DFT (LDA) predicts that Co4PdSe8 (I-4m2) has a density of states N(E) averaged over approximately EF ± 0.4 eV of 0.660 states/eV per atom.

DFT-r2SCAN gives cubic Ni3 S4 (Fd-3m, #227) a density of states N(E) averaged over approximately EF ± 0.4 eV of 0.584 states/eV per atom.

vdW-DF-C09 gives a neutral oxygen interstitial in monoclinic Rh4 Ru1 (C2/m, #12) (calculated in a cell of 30 atoms) a density of states N(E) averaged over approximately EF ± 0.4 eV of 1.186 states/eV per atom.

DFT-r2SCAN gives a hafnium atom occupying a niobium lattice site in hexagonal Al1 Cu3 Nb2 (P63/mmc, #194) (1 out of 12) a density of states N(E) averaged over approximately EF ± 0.4 eV of 0.743 states/eV per atom, a degree of spin polarisation around EF of -38.09 % and a largest local spin magnetic moment μ_spin of 0.837 μ_B.

r2SCAN+SOC predicts that Ge substituting for Bi in Sr4GaBi (C2/c) (1 in 4) has a density of states N(E) averaged over approximately EF ± 0.4 eV of 0.651 states/eV per atom.

DFT (LDA) predicts that the neutral selenium vacancy (site 1 of 5) in trigonal Se5 Sn1 Te5 Zr4 (P3m1, #156) (calculated in a cell of 45 atoms) has a density of states N(E) averaged over approximately EF ± 0.4 eV of 0.366 states/eV per atom.

DFT-r2SCAN gives Sn substituting for Mg in MgAg4Al2 (R-3m) (1 in 4) a density of states N(E) averaged over approximately EF ± 0.4 eV of 0.305 states/eV per atom.

DFT-PBEsol predicts that the neutral hafnium vacancy (7-fold site) in orthorhombic B1 Hf2 N1 (Cmcm, #63) (calculated in a cell of 32 atoms) has a density of states N(E) averaged over approximately EF ± 0.4 eV of 0.289 states/eV per atom.

DFT-HSE06 predicts that the neutral hafnium vacancy in cubic Fe4 Hf1 Pd1 (F-43m, #216) (calculated in a cell of 24 atoms) has a density of states N(E) averaged over approximately EF ± 0.4 eV of 0.481 states/eV per atom, a degree of spin polarisation around EF of -49.42 %, a total magnetic moment per cell of 43.03 μ_B and a largest local spin magnetic moment μ_spin of 3.016 μ_B.

r2SCAN+D3(BJ)-ATM gives Ta substituting for Sc in Mg2ScZn (I4/mmm) (1 in 10) a density of states N(E) averaged over approximately EF ± 0.4 eV of 0.440 states/eV per atom.

mBEEF predicts that orthorhombic Cr1 Ir5 (Amm2, #38) has a density of states N(E) averaged over approximately EF ± 0.4 eV of 0.897 states/eV per atom.

SCAN+rVV10 gives orthorhombic Br2 I1 Zr1 (Cmcm, #63) (remark: doubtful: the cell's symmetry or starting geometry may have kept it from a lower structure) a density of states N(E) averaged over approximately EF ± 0.4 eV of 0.532 states/eV per atom.

SG4 predicts that orthorhombic Ga1 Y9 Zn2 (Cmmm, #65) has a density of states N(E) averaged over approximately EF ± 0.4 eV of 1.218 states/eV per atom and a mixing enthalpy with respect to P4/mmm Y3Zn and P4/mmm Y3Ga of -1.296 meV atom⁻¹.

DFT-PBEsol predicts that the neutral indium vacancy (site 2 of 2) in orthorhombic Ag1 Cu1 In4 (Cccm, #66) (calculated in a cell of 36 atoms) has a density of states N(E) averaged over approximately EF ± 0.4 eV of 0.353 states/eV per atom.

PBEsol+SOC gives tetragonal P1 Te1 U1 (I4/mmm, #139) (remark: doubtful) a density of states N(E) averaged over approximately EF ± 0.4 eV of 1.683 states/eV per atom, a largest local spin magnetic moment μ_spin of 0.969 μ_B and a largest absolute orbital contribution to an atom's magnetic moment of 1.474 μ_B. In experiments on it, the ordered moment is 1.4 μB (UGeTe type, for U).

DFT-HSE06 predicts that Y8PtP3Te4 (R-3m) has a density of states N(E) averaged over approximately EF ± 0.4 eV of 0.434 states/eV per atom.

N12 gives a molybdenum atom occupying a vanadium lattice site in tetragonal Cr3 V1 (P4/mmm, #123) (1 out of 8) a density of states N(E) averaged over approximately EF ± 0.4 eV of 0.690 states/eV per atom.

DFT (LDA) gives orthorhombic Ca1 Fe1 P1 Ru1 Si1 (Imm2, #44) a density of states N(E) averaged over approximately EF ± 0.4 eV of 0.648 states/eV per atom.

DFT-r2SCAN gives an aluminum atom occupying a gallium lattice site in rhombohedral Cu3 Ga1 Sc2 (R-3m, #166) (1 out of 4) a density of states N(E) averaged over approximately EF ± 0.4 eV of 0.663 states/eV per atom.

DFT-r2SCAN gives neutral antisite gallium on the zinc sublattice (site 2 of 2) in tetragonal Ga1 O4 Zn3 (I-42m, #121) (calculated in a cell of 32 atoms) a density of states N(E) averaged over approximately EF ± 0.4 eV of 0.117 states/eV per atom.

DFT-HSE06 gives monoclinic Cu3 S1 Sb1 Te3 (Cm, #8) a density of states N(E) averaged over approximately EF ± 0.4 eV of 0.167 states/eV per atom.

r2SCAN+rVV10 predicts that a cadmium atom occupying a silver lattice site in B11 TiAg (P4/nmm, #129) (1 out of 16) has a density of states N(E) averaged over approximately EF ± 0.4 eV of 0.536 states/eV per atom.

DFT-r2SCAN predicts that a palladium atom occupying a platinum lattice site (site 1 of 2) in tetragonal Pt3 Rh1 (P4/mmm, #123) (+2.4% (001) epitaxial strain, dopant fraction 1/24) has a density of states N(E) averaged over approximately EF ± 0.4 eV of 1.557 states/eV per atom.

HSE12 gives a bromine atom occupying a tellurium lattice site in hexagonal Te2 V1 Zr6 (P-62m, #189) (Br doping level: 25%) a density of states N(E) averaged over approximately EF ± 0.4 eV of 0.554 states/eV per atom.

DFT (LDA) gives the neutral titanium vacancy (site 2 of 2) in hexagonal As1 C2 Se1 Ti4 (P-6m2, #187) (calculated in a cell of 32 atoms) a density of states N(E) averaged over approximately EF ± 0.4 eV of 0.499 states/eV per atom.

DFT (LDA) predicts that orthorhombic Mn1 Ru5 (Amm2, #38) has a density of states N(E) averaged over approximately EF ± 0.4 eV of 0.902 states/eV per atom.

r2SCAN+SOC gives Ti2W (P-3m1) a density of states N(E) averaged over approximately EF ± 0.4 eV of 1.322 states/eV per atom.

DFT-r2SCAN predicts that orthorhombic Ag2 F8 Ga1 Ni1 (Cmmm, #65) has a density of states N(E) averaged over approximately EF ± 0.4 eV of 0.320 states/eV per atom, a degree of spin polarisation around EF of 50.39 % and a largest local spin magnetic moment μ_spin of 1.542 μ_B.

HSEsol gives tetragonal Al4 Cu2 Fe1 (I4/mmm, #139) a density of states N(E) averaged over approximately EF ± 0.4 eV of 0.343 states/eV per atom.

DFT-r2SCAN predicts that a neutral Ba-on-Mg antisite (14-fold site) in Ba3SrMg4 (P4/mmm) (32-atom cell) has a density of states N(E) averaged over approximately EF ± 0.4 eV of 0.949 states/eV per atom.

r2SCAN+SOC gives a neutral Pt vacancy in RhPt (I41/amd) (32-atom cell) a density of states N(E) averaged over approximately EF ± 0.4 eV of 1.452 states/eV per atom.

DFT-PBEsol gives IrAg2CuAl4 (P3m1) a density of states N(E) averaged over approximately EF ± 0.4 eV of 0.244 states/eV per atom.